DFT results

formula; space group; functional; ΔE_f [eV per atom]
Rb4H3Cl; Cmmm; r2SCAN+rVV10; -0.8
Ca3Cu3Zn; Cmcm; DFT-r2SCAN; -0.2